* BaMgSr2 (P4mm): OFR2 density of states within about 0.4 eV of the Fermi level 1.192 states/eV per atom
* CuLaO3 (R-3c): MS-PBEl density of states within about 0.4 eV of the Fermi level 0.242 states/eV per atom
* B8CrW (P2/m), 1/1 superlattice: GGA-PBEsol density of states within about 0.4 eV of the Fermi level 0.126 states/eV per atom
* Ti2SeS (P-6m2), 4 + 4 superlattice: GFN1-xTB (tight binding) density of states within about 0.4 eV of the Fermi level 3.150 states/eV per atom
* AuCu2GaS2Se2 (Fmm2), 1/1 superlattice: TASK density of states within about 0.4 eV of the Fermi level 0.564 states/eV per atom
* AlCoFeGaIr2Mn2 (P-4m2), 2/2 superlattice: r²SCAN (remark: doubtful: the cell's symmetry or starting geometry may have kept it from a lower structure) density of states within about 0.4 eV of the Fermi level 0.553 states/eV per atom, spin polarisation near the Fermi level -5.35 %
* La2Pd2Cu (Cmmm): SOGGA density of states within about 0.4 eV of the Fermi level 0.715 states/eV per atom
* Co2CuMo4Ni (Pmm2), 1/1 superlattice: HSE density of states within about 0.4 eV of the Fermi level 0.570 states/eV per atom
* Ga3Mg2Rh2 (C2/m): GGA-PBEsol density of states within about 0.4 eV of the Fermi level 0.345 states/eV per atom
* CoCr3NbTa (P2/m), 1/1 superlattice: SOGGA density of states within about 0.4 eV of the Fermi level 1.307 states/eV per atom, spin polarisation near the Fermi level -0.69 %, largest spin moment on one atom 0.398 μB
* ordered FeCo2Al0.5Ga0.5 (P4/mmm), 1/1 superlattice: SCAN density of states within about 0.4 eV of the Fermi level 0.399 states/eV per atom, spin polarisation near the Fermi level 0.87 %, largest spin moment on one atom 2.906 μB
* NiPtGe4 (P2/m), 1 + 1 superlattice: HISS density of states within about 0.4 eV of the Fermi level 0.259 states/eV per atom
* cobalt mononitride (CoN) (F-43m): r²SCAN density of states within about 0.4 eV of the Fermi level 0.716 states/eV per atom
* ordered Fe3Si0.5Ge0.5 (P-4m2), 2/2 superlattice: HSE density of states within about 0.4 eV of the Fermi level 0.271 states/eV per atom, spin polarisation near the Fermi level -43.91 %, largest spin moment on one atom 3.026 μB
* ordered Cs0.5K0.5TlPb (P4mm): r²SCAN+D3(BJ) density of states within about 0.4 eV of the Fermi level 0.364 states/eV per atom
* AlB2-type TiB2 (P6/mmm): HSE12s density of states within about 0.4 eV of the Fermi level 0.116 states/eV per atom